Task: estimate the LDA result for Al substituting for Zn (site 1 of 3) in Hg2Zn3S2Te3 (space group Cm) (1 in 9) (remark: doubtful).
Answer: total spin moment ms of the cell 0.000 Bohr magnetons and largest local spin magnetic moment μ_spin 0.000 Bohr magnetons

Q: What does PBEsol give for Sn3Si (space group P3m1)?
A: The near-Fermi-level density of states (DOS, window half-width ≈ 0.4 eV) is 0.151 states/eV per atom.

Q: What does MACE-MPA-0 (machine-learned potential) give for a neutral V_Ru center in four-layer hexagonal BaRuO₃ (relative to the pure elements, supercell of 40 atoms)?
A: The defect formation enthalpy ΔHf is 1.22 eV.

Task: estimate the MS2 result for the (1 1 0) surface plane of rock-salt SnTe (9.1 Å thick layer).
Answer: theoretical Eg (direct) 0.436 eV
Measurements on bulk SnTe (NaCl type, Fm-3m) find a band gap of 0.18 eV (300 K).

Q: What does PET-OMat-S (machine-learned potential) give for Zn substituting for Al (next to 2 Al, 3 As and 3 P) in In2Al4PAs5 (space group P3m1) (1 in 12)?
A: The substitution energy is 0.66 eV.

Task: estimate the MACE-MPA-0 (machine-learned potential) result for TiVO₄ (space group I4̄m2) (remark: without LO-TO splitting).
Answer: highest optical phonon frequency at Γ 463 cm-1

Q: What does PBE give for the (1 0 1) surface plane of Co₂B (space group I4/mcm) (6.5 Å thick layer)?
A: The work function is 4.68 eV.

Q: What does r2SCAN give for Sb substituting for Zn in MgCd2ZnS4 (space group P3m1) (1 in 4)?
A: The total spin moment ms of the cell is 1 Bohr magnetons and the largest local spin magnetic moment μ_spin is 0.288 Bohr magnetons.

Task: estimate the PBE result for the (0 0 1) surface plane of TiGeO₄ (space group P4̄2₁m) (11.8 Å thick layer).
Answer: E_vac − E_VBM 5.52 eV

Task: estimate the MACE-MPA-0 (machine-learned potential) result for the (100) surface of HfZrO4 (space group I-4m2) (8.0 Å film).
Answer: surface energy σ 0.84 J m⁻²

Task: estimate the PBEsol result for the (010) surface of PtPdTe4 (space group C2/m) (6.1 Å film).
Answer: mean nearest-neighbour distance 2.617 angstrom, film thickness measured between the outermost atomic centers 3.886 angstrom and smallest interatomic separation 2.584 angstrom

Task: estimate the revPBE+D3(BJ) result for a neutral Sb-on-Te antisite (site 1 of 4) in BiSb3Se2Te4 (space group Cm) (30-atom cell, from the pure elements) (remark: doubtful: it includes the strain energy of another functional's geometry).
Answer: defect formation enthalpy ΔHf 0.98 eV

Task: estimate the PBE+D3(BJ) result for a 2D form of NbS₂ (space group P6₃/mmc) (number of layers: 4).
Answer: cleavage energy Ecl 0.63 J m⁻²

Q: What does rSCAN give for the (1 0 0) surface plane of BSbO₄ (space group I4̄) (12.0 Å thick layer)?
A: The E_vac − E_CBM is 3.90 eV.

Task: estimate the PBEsol result for NaCl-type NaH.
Answer: static k value 9.5

Q: What does SevenNet-l3i5 (machine-learned potential) give for the (001) surface of MnP-type NiSi (space group Pnma) (8.4 Å film)?
A: The surface energy σ is 1.65 J m⁻².

Task: estimate the PBE result for the (1 0 1) surface plane of AuTl₂ (space group I4/mcm) (11.1 Å thick layer).
Answer: near-Fermi-level density of states (DOS, window half-width ≈ 0.2 eV) 0.360 states/eV per atom

Q: What does optB88-vdW give for the (1 0 0) surface plane of Ga₅NP₃As (space group Imm2) (7.5 Å thick layer)?
A: The E_vac − E_VBM is 5.15 eV.

Q: What does PBE+D3 give for the (1 1 0) surface plane of SiSe₂ (space group I4̄2d) (10.0 Å thick layer) (remark: doubtful: it includes the strain energy of another functional's geometry)?
A: The surface energy σ is 0.61 J m⁻².

Task: estimate the PBE+D3(BJ) result for the (1 1 0) surface plane of GeO₂ (space group C222₁) (13.2 Å thick layer) (remark: doubtful: it includes the strain energy of another functional's geometry).
Answer: surface energy σ 1.26 J m⁻²

Q: What does PBEsol give for the (1 1 0) surface plane of chalcopyrite CuGaSe₂ (space group I4̄2d) (4.0 Å thick layer)?
A: The E_vac − E_CBM is 3.73 eV.
Experimentally, CuGaSe2 (I-42d) has an electron affinity of 4 eV.

Q: What does PBEsol give for K₄NiPdAs₄ (space group C2/m)?
A: The mean interatomic distance between nickel and its 4 nearest neighbouring atoms is 2.334 angstrom and the mean interatomic distance between palladium and its 4 nearest neighbouring atoms is 2.502 angstrom.

Q: What does PET-OMat-S (machine-learned potential) give for L12 Ni₃Pd?
A: The mean atomic volume is 12.0 Å^3/atom.

Task: estimate the PET-OMat-S (machine-learned potential) result for ordered Ge₀.₂₅Si₀.₇₅ (space group P3m1).
Answer: formation enthalpy 0.02 eV per atom

Q: What does LDA give for F substituting for N (site 4 of 6) in HfZrTiN3 (space group P3m1) (5.56% F)?
A: The near-Fermi-level density of states (DOS, window half-width ≈ 0.4 eV) is 0.354 states/eV per atom.

Q: What does PBEsol give for the (101̄0) surface plane of Ta₂TiC₃ (space group P3̄m1) (10.8 Å thick layer)?
A: The surface energy σ is 4.14 J m⁻².

Q: What does r2SCAN+rVV10 give for a neutral V_O center (next to 1 Ge, 1 Si and 1 Ti) in Ti₂SiGeO₈ (space group Immm) (36-site supercell)?
A: The theoretical maximum bandgap in the neighbourhood of the Fermi energy is 1.170 eV and the theoretical HOMO-LUMO gap is 1.170 eV.

Task: estimate the r2SCAN result for a La_Hf center in monoclinic HfO₂ (substituted fraction x = 1/8).
Answer: total spin moment ms of the cell 1 Bohr magnetons and largest local spin magnetic moment μ_spin 0.501 Bohr magnetons

Task: estimate the PBE+D3(BJ) result for ordered W₀.₅Mo₀.₅Te₂ (space group Pm).
Answer: theoretical VBM–CBM gap 0.00 eV

Task: estimate the PBE result for the (1 0 0) surface plane of CoNiB₂ (space group P2₁/m) (7.4 Å thick layer).
Answer: work function 4.97 eV

Q: What does LDA give for a F_O center (next to 2 Hf and 1 Nb) in TiHf₂NbO₈ (space group C2/m) (12.5% F doping) (remark: doubtful: the average over energy may be far from the value at the Fermi level itself, and can even change the other way)?
A: The near-Fermi-level density of states (DOS, window half-width ≈ 0.4 eV) is 0.363 states/eV per atom.

Task: estimate the LDA (VWN) result for the (001) surface of MgO (space group Fm-3m) (12.8 Å film) (remark: doubtful: it includes the strain energy of another functional's geometry).
Answer: surface energy σ 1.24 J m⁻²
In the lab, the (001) surface of MgO (Fm-3m) shows a surface energy of 1.2 J/m² ((001) face, extrapolated to 0 K, cleavage or contact angle).